Calculated properties

LDA on r²SCAN+rVV10 geometries gives Pmn21-HfO₂ (polar orthorhombic) as a freestanding (011) slab 5 cation layers thick (indexed to 3.4 Å × 5.1 Å × 3.8 Å, 1 HF on each surface per 43 Å² of cell area, surfaces labelled according to the as-cut polarization) (remark: not checked against measurements) an E(parent bulk) − E(monoclinic P21/c bulk) of 101.0 meV per cation.